Crystal, System, Theory, Remark, Reaction energy of the ligand's uptake [eV]
F-terminated α-Al2O3(0001) (10.2 F/nm²), "reaction Al(OiPr)* + F* + iPrOH(g) → Al(OiPr)2* + HF(g) at a top Al atom (originally bonded to 3 F and 3 O), in a rebuilt form of the surface, 1.37 nm² cell", ωB97M-V//r2SCAN+rVV10, "not checked against measurements; the surface has many rebuilt forms, and lower ones may exist", -0.59
amorphous ZrF4, "reaction Zr(OCH3)2* + F* + CH3OH(g) → Zr(OCH3)3* + HF(g) at a top Zr atom (originally bonded to 6 F), 1.39 nm² cell", ωB97M-V//r2SCAN+rVV10, not checked against measurements; a state may be metastable; one site of one small amorphous model, 0.29
α-AlF3(11-20), "reaction Al(NMe2)2* + F* + HNMe2(g) → Al(NMe2)3* + HF(g) at a top Al atom (originally bonded to 5 F), 1.39 nm² cell", r2SCAN+rVV10, not checked against measurements; a state may be metastable, 2.29
clean CaO(100) surface, "reaction Ca(OCH3)* + CH3OH(g) → Ca(OCH3)2* + H* (on O) at a top Ca atom (originally bonded to 5 O), 1.37 nm² cell", rev-vdW-DF2//r2SCAN+rVV10, not checked against measurements, -1.04
"fluorinated monoclinic ZrO2(-111), with 18.0 F per nm²", "reaction ZrH2* + F* + SiH4(g) → ZrH3* + SiH3F(g) at a top Zr atom (originally bonded to 6 F; already out on the surface, 6.4 Å from its lattice site), in a rebuilt form of the surface, 1.33 nm² cell", HSE06-D3(BJ)//r2SCAN+rVV10, "not checked against measurements; includes a rearrangement of the surface; the surface has many rebuilt forms, and lower ones may exist; the surface is metastable, as it has a lower form", 0.39
MnCl2(10-14) surface, "reaction Mn* + Cl* + Hacnac(g) → Mn(acnac)* + HCl(g) (acnac = 4-iminopent-2-en-2-olate) at a top Mn atom (originally bonded to 5 Cl), 1.58 nm² cell", ωB97M-V//r2SCAN+rVV10, not checked against measurements, 0.22
GaN(0001) with three Cl for every four top Ga atoms, "reaction Ga(NMe2)* + Cl* + HNMe2(g) → Ga(NMe2)2* + HCl(g) at a top Ga atom (originally bonded to 3 N and 2 Cl), 1.05 nm² cell", ωB97M-V//r2SCAN+rVV10, not checked against measurements; a state may be metastable; the polar slab has an unscreened field, 2.17
clean MgO(100) surface, "reaction MgCl2(PEt3)* + PEt3(g) → MgCl2(PEt3)2* at a top Mg atom (originally bonded to 5 O), 1.41 nm² cell", ωB97M-V//r2SCAN+rVV10, not checked against measurements; a state may be metastable; crowded by its periodic images, -0.79
amorphous HfOF2, "reaction Hf* + F* + Sn(acac)2(g) → Hf(acac)* + SnF(acac)(g) at a top Hf atom (originally bonded to 6 F), 1.39 nm² cell", RPBE//r2SCAN+rVV10, not checked against measurements; one site of one small amorphous model, -0.48
ZnF2(110) with an extra ZnF2 formula unit, "reaction Zn* + PMe3(g) → Zn(PMe3)* at the added Zn atom (originally bonded to 5 F), 1.65 nm² cell", RPBE//r2SCAN+rVV10, not checked against measurements; a state may be metastable, -1.39
GaF3 in amorphous form, "reaction Ga* + F* + Zn(C2H5)2(g) → Ga(C2H5)* + ZnF(C2H5)(g) at a top Ga atom (originally bonded to 5 F), 1.39 nm² cell", HSE06-D3(BJ)//r2SCAN+rVV10, not checked against measurements; one site of one small amorphous model, -0.99
SnF4(001) surface, "reaction Sn(HCOO)* + F* + HCOOH(g) → Sn(HCOO)2* + HF(g) at a top Sn atom (originally bonded to 6 F), 1.65 nm² cell", RPBE//r2SCAN+rVV10, not checked against measurements, 0.41
pristine rutile GeO2(110), "reaction Ge(hfac)* + Hhfac(g) → Ge(hfac)2* + H* (on O) at a top Ge atom (originally bonded to 5 O), 1.43 nm² cell", RPBE//r2SCAN+rVV10, not checked against measurements; a state may be metastable; sensitive to the slab's thickness, 1.55
HfF4(-111) surface, "reaction Hf* + F* + H2(g) → HfH* + HF(g) at a top Hf atom (originally bonded to 6 F), 1.78 nm² cell", ωB97M-V//r2SCAN+rVV10, not checked against measurements, 2.03
clean CoO(100) surface, "reaction Co(CF3COO)* + CF3COOH(g) → Co(CF3COO)2* + H* (on O) at a top Co atom (originally bonded to 5 O), 1.42 nm² cell", RPBE//r2SCAN+rVV10, not checked against measurements; includes a rearrangement of the surface; its electronic state is in doubt, -0.97
CuCl2(001) surface, "reaction Cu(NH2)* + Cl* + NH3(g) → Cu(NH2)2* + HCl(g) at a top Cu atom (originally bonded to 4 Cl), 1.67 nm² cell", HSE06-D3(BJ)//r2SCAN+rVV10, not checked against measurements; a lower magnetic state may exist; another spin state is close in energy; its electronic state is in doubt, 0.89